Computed values

When the reaction SiBrCl* → SiCl* + Br* on Si-terminated tetragonal MoSi2(112) is calculated with optB88-vdW//rev-vdW-DF2 (remark: not checked against measurements; the surface itself rearranges), the reaction energy at infinite separation of the adsorbed species is -0.20 eV.
We ran optB88-vdW//rev-vdW-DF2 on SiCl3I* → SiCl2I* + Cl* on the Si-terminated Mo3Si(110) surface (remark: the same calculation in rev-vdW-DF2 missed its lab check; an adsorbed state has a lower form, perhaps behind a barrier; DFT didn't follow the whole path) and found that its energy barrier for the surface reaction from the adsorbed initial state is 0.12 eV.
We ran optB88-vdW//rev-vdW-DF2 on N(ads) on Ru(0001) predosed with N to 5.9 atoms per nm² (simulation cell of 1.02 nm² in the surface plane) (remark: the same calculation in rev-vdW-DF2 missed its lab check on clean surfaces) and found that its formation energy referenced to gas-phase NH3 and H2 is 0.70 eV and its coverage-induced change in adsorption energy from the clean surface (positive if weaker) is 1.07 eV.
We ran rev-vdW-DF2 on Rh(CH3C(O)CHC(CH2)O)(acac)2 adsorbed on Rh(111) precovered with 15.9 Si per nm² (1.57 nm² cell, acac: acetylacetonate) (remark: this method missed its lab check on clean surfaces) and found that its reaction energy to form it from solid rhodium and gaseous CH4, H2O and H2 is 14.60 eV.